Calculations on C8H6O4 (P21/c) with r2SCAN+rVV10 yield a formation energy per atom of -0.30 eV atom⁻¹.
Calculations on intermetallic TiV<sub>2</sub>Cr<sub>2</sub> (Cmcm, no. 63) with r²SCAN yield an average QTAIM atomic volume of Ti of 11.0 Å³, an average QTAIM atomic volume of V of 13.3 Å³ and an average QTAIM atomic volume of Cr of 15.6 Å³.
With r²SCAN, we obtain for intermetallic Ca<sub>2</sub>RhPtZn (Imm2, no. 44) a mean Bader charge on calcium atoms of 1.35 e, a mean Bader charge on rhodium atoms of -1.20 e, a mean Bader charge on platinum atoms of -1.50 e and a mean Bader charge on zinc atoms of 0.00 e.
Calculations on intermetallic Sr<sub>4</sub>CuAg<sub>3</sub> (Pmm2, no. 25) with r²SCAN yield a position of the reflectivity dip of 740 nm and a reflectance at the local minimum of the reflection spectrum of 60 %.